Simulation summary

Calculations on the (11-20) surface of La5CSb3 in P63/mcm with r²SCAN yield a surface energy of 0.8 J/m2.
Calculations on the (20-1) surface plane of MnIn23As8Se23Br in Cm, No. 8 with r2SCAN+rVV10 yield a surface energy of 0.6 J/m2.
With r²SCAN, we obtain for the (110) surface plane of Ag3Cd2ScSn12Te18 in P2/m, No. 10 a surface energy of 0.3 J/m2.
With r2SCAN+rVV10, we obtain for the (221) surface plane of VTc2Ga in Fm-3m, No. 225 a surface energy of 2.9 J/m2.
Calculations on the (112) surface plane of SrAgAlGe2 in I-4m2, No. 119 with r²SCAN yield a surface energy of 0.6 J/m2.
Calculations on the (110) surface plane of cubic Cs2TlAgCl6 with r2SCAN+rVV10 yield a surface energy of 0.3 J/m2.
With r²SCAN, we obtain for the (001) surface plane of Co18Au20Ge3 in I4/mmm, No. 139 a surface energy of 0.5 J/m2.
With r²SCAN, we obtain for the (20-23) surface plane of Zr4W3Mo3Re2 in P-6m2, No. 187 a surface energy of 3.1 J/m2.
With r²SCAN, we obtain for the (331) surface plane of HfNi7 in Fm-3m, No. 225 a surface energy of 2.2 J/m2.
With r²SCAN, we obtain for the (010) surface plane of ZrGa2Si in Cmcm, No. 63 a surface energy of 0.9 J/m2.
With r²SCAN, we obtain for the (0001) surface of Zr4InAl3C5Bi2 in P-6m2 a surface energy of 0.2 J/m2.
Calculations on the (101) surface plane of CaLuCuS3 in Pnma, No. 62 (another cut of the same face) with r²SCAN yield a surface energy of 0.6 J/m2.
With GGA-PBEsol, we obtain for the (013) surface of MoOsB2 in Imm2 a surface energy of 3.4 J/m2.
With r²SCAN, we obtain for the (11-2) surface plane of Pd4Sb in P-1, No. 2 a surface energy of 1.2 J/m2.
With r²SCAN, we obtain for the (221) surface plane of Ga4As2O9 in Cccm, No. 66 a surface energy of 0.9 J/m2.
With r²SCAN, we obtain for the (001) surface plane of BaSr3Ge2 in P21/m, No. 11 a surface energy of 0.5 J/m2.